DFT results

crystal	symmetry	system	functional	remark	highest phonon wavenumber at q = 0 (without LO–TO splitting) [cm^-1]
In₄Te₃	R3̄m, No. 166	-	DFT-PBEsol	without LO-TO splitting	121
AgSn₂	Fm3̄m, No. 225	at the lattice parameters of CuSn₂	DFT-HSE06	without LO-TO splitting	152
PbCO2Cl	C2/m	-1% biaxial strain in the (010) plane	DFT-PBEsol	without LO-TO splitting	1626
XeF2	I4/mmm	at 4 GPa	vdW-DF3-opt1	without LO-TO splitting	485